CaYIr4 [F-43m], Lu substituting for Y, 1 in 4 by r2SCAN -> density of states within about 0.4 eV of the Fermi level 0.735 states/eV per atom
orthorhombic SrSnO3 [Pnma], Bi substituting for Sn, 1 in 8 by r2SCAN -> calculated widest gap near the Fermi level 1.694 eV, calculated gap between filled and empty levels 0.025 eV [expt.: undoped SrSnO3 (Pnma): band gap = 4.16 eV]
Pr2Ag2O5 [C2/m] by PBEsol -> magnetic moment 0.36 μB/atom
Al2TeSe4 [I4/m] by PET-OMat-S (machine-learned potential) -> elastic constant C44 20.08 GPa, Poisson's ratio (Hill average) 0.080, longitudinal speed of sound in a polycrystal 3.269 km/s, transverse speed of sound in a polycrystal 2.209 km/s, elastic Debye temperature 234.8 K
cubic double perovskite Sr2AlNbO6, substitutional zirconium on the niobium site, 1/4 substitution by MS1 (remark: doubtful) -> net spin moment of the cell 0.331 μB, largest spin moment on one atom 0.028 μB
Y3Ni8Ag [R3m], substitutional scandium on the yttrium site (next to 12 Ni and 4 Y), 1/9 substitution by PET-MAD-S 1.6 (machine-learned potential) -> substitution energy -0.24 eV
TiSe2 [Fd-3m], (0 0 1) surface, d_slab = 7.5 Å by r2SCAN -> surface energy 0.40 J/m2
Sc2GeTe [R3m] by PET-OMAD-S (machine-learned potential) (remark: without LO-TO splitting) -> highest zone-center phonon 260 cm-1
Ca4MgAg3 [P4/mmm], neutral calcium vacancy, supercell size: 32 atoms, reference: pure elements by PBEsol -> formation energy 0.49 eV
SrCoO6At [P312], neutral oxygen self-interstitial, cell size N_atoms = 27 by r2SCAN+rVV10 -> net spin moment of the cell 2 μB, largest spin moment on one atom 1.324 μB
LaCu2Sb2Se2O4 [Fmmm], substitutional nickel on the copper site, 1/6 substitution by r2SCAN+rVV10 -> substitution energy 0.11 eV
La4Sb3O4 [C2], neutral lanthanum vacancy (site 2 of 3), cell size N_atoms = 33 by r2SCAN -> density of states within about 0.4 eV of the Fermi level 0.265 states/eV per atom
Ba4Ir2O9 [P-3m1], substitutional chlorine on the oxygen site (5-fold site), 1/18 substitution by r2SCAN -> lattice constant a 5.885 Å, lattice constant c 8.215 Å, mean distance from the doped site to its nearest neighbour 2.413 Å, change in volume per atom 2.661 %
Pt9CuSn2 [P4/mmm], substitutional zinc on the platinum site (site 4 of 4), 1/18 substitution by PBEsol -> density of states within about 0.4 eV of the Fermi level 0.611 states/eV per atom
Pb4SnSe2Te3 [Imm2] by PBEsol -> calculated smallest direct gap 0.181 eV
FePt3 [P63/mmc], (10-11) surface, d_slab = 9.7 Å by r2SCAN -> mean distance to the nearest neighbour 2.614 Å, distance between the film's outermost nuclei 8.741 Å, shortest distance between two atoms 2.499 Å
NaLiTe [P-62m], substitutional bismuth on the tellurium site (next to 6 Li and 3 Na), x_Bi = 11.1% by LDA (remark: doubtful) -> net spin moment of the cell 0.396 μB, largest spin moment on one atom 0.174 μB
W5Ag [Cmmm], (1 0 0) surface, d_slab = 9.1 Å by HSE06 (remark: doubtful: it includes the strain energy of another functional's geometry) -> surface energy 2.90 J/m2
PoSe3 [Im-3m] by r2SCAN+SOC (remark: doubtful: it includes the strain energy of another functional's geometry) -> formation energy 0.17 eV/atom
CsAgBr2Cl [I4/mmm], neutral Ag vacancy (next to 4 Br and 2 Cl), 30-atom cell, from the pure elements by optPBE-vdW (remark: doubtful) -> formation energy 1.51 eV
wurtzite-derived Mg2SbN3 [Cmc21], (100) surface, 15.4 Å film by vdW-DF3-opt2 (remark: doubtful: it includes the strain energy of another functional's geometry) -> surface energy 1.46 J/m2
SrAu2ZnGa [I-4m2], (1 0 0) surface, d_slab = 8.6 Å by r2SCAN -> work function 3.56 eV
YNbSn [P4/nmm], (100) surface, 8.3 Å film by r2SCAN+rVV10 -> work function 3.82 eV
CuAl6 [I4/mmm] by LDA -> density of states within about 0.4 eV of the Fermi level 0.343 states/eV per atom